Computed values

r2SCAN on r2SCAN+rVV10 geometries predicts that a surface O atom (bonded to 2 Hf, and to Hf of the adsorbate; 0.2 Å below the adsorbate-free surface's top heavy atom) beside intact adsorbed HfCl4 on fluorinated monoclinic HfO₂(001) surface with 7.6 bridging F atoms per nm² (adsorbed at an areal density of 0.95/nm²) (remark: one of several forms of this termination; the surface is metastable, as it has a lower form) has a ground-state q_Bader(O) of -1.27 e and a Bader charge on O in the core-hole state, including the charge of the hole of -0.78 e. r2SCAN on r2SCAN+rVV10 geometries gives a surface O atom (bonded to H and 2 Al, and to Al of the adsorbate; donating 2 H bonds to O; 0.1 Å above the adsorbate-free surface's top heavy atom) beside intact adsorbed AlMe2(OiPr) on (0001)-oriented α-Al₂O₃ with its surface hydroxylated to 15.3 bridging OH per nm² (adsorbed at an areal density of 0.73/nm²) a ground-state q_Bader(O) of -1.56 e and a Bader charge on O in the core-hole state, including the charge of the hole of -0.96 e. r2SCAN meta-GGA predicts that a complex of aluminum at the zirconium position and a hydrogen interstitial defect in monoclinic ZrO₂ (net charge 0 e) has a Bader charge of one O atom 3.0 Å from the defect center of -1.43 e, a Bader charge of one O atom 3.1 Å from the defect center of -1.30 e, a Bader charge of one Zr atom 3.1 Å from the defect center of 2.65 e, an average partial charge from Bader analysis of 2 oxygen atoms 3.2 Å away from the defect center of -1.33 e, a Bader charge of one Zr atom 3.3 Å from the defect center of 2.65 e and a Bader charge of one O atom 3.5 Å from the defect center of -1.37 e. r2SCAN on r2SCAN+rVV10 geometries predicts that a surface O atom (bonded to Si, and to Ta of the adsorbate; 0.3 Å below the adsorbate-free surface's top heavy atom) beside the adsorbed product of the step O-TaCl4* + BEt3 → O-TaEtCl3* + BEt2Cl (earlier: TaCl5 binds at O-H and loses Cl as HCl) on low-cristobalite SiO₂ (101) facet terminated by single silanols at 4.9/nm² (adsorbed at an areal density of 0.61/nm²) (remark: the product may have lower forms) has a ground-state q_Bader(O) of -1.35 e and a Bader charge on O in the core-hole state, including the charge of the hole of -0.81 e. r2SCAN on r2SCAN+rVV10 geometries predicts that an O atom (in HO2; bonded to H and O, and to Zn of the surface) of reacted H2O2 (split into HO2 (on Zn) and H (on O)) on bare amorphous InGaZnO4 (coverage 0.86 per nm²) (remark: one small patch, and a learned potential made the glass; other products may be lower; less sure, as electrons probably drifted into a level that the hole pulls down) has a Bader charge on O in the core-hole state, including the charge of the hole of -0.51 e and an extra electrons in the adsorbate's Bader volumes with the core hole relative to the ground state (overestimate of charge transfer) of 0.32. r2SCAN meta-GGA gives a vacancy of O next to a vacancy of Sn in rutile SnO2 in P42/mnm (charge -2) a Bader charge of one O atom 2.2 Å from the defect center of -1.19 e, an average partial charge from Bader analysis of 2 oxygen atoms 2.3 Å away from the defect center of -1.19 e, a Bader charge of one O atom 2.6 Å from the defect center of -1.24 e, a Bader charge of one Sn atom 2.6 Å from the defect center of 2.45 e, a Bader charge of one Sn atom 3.0 Å from the defect center of 2.47 e and an average partial charge from Bader analysis of 2 oxygen atoms 3.1 Å away from the defect center of -1.27 e. r2SCAN on r2SCAN+rVV10 geometries gives an O atom (bonded to C; 4.1 Å above the adsorbate-free surface's top heavy atom) of intact adsorbed Mo(CO)6 on Si(100)-p(2×2) (clean, buckled dimers) (adsorbed at an areal density of 0.85/nm²) (remark: at best metastable, as a reacted form is lower) a ground-state q_Bader(O) of -1.13 e.